DFT results

Compound; Space group; Case; Method; Cell volume per atom [Å³ per atom]
CaBiS2Br; C2/m, #12; +1% (010) biaxial strain; PBEsol; 26.8
TiMoSi4C6; Pmm2, #25; -; r2SCAN; 11.2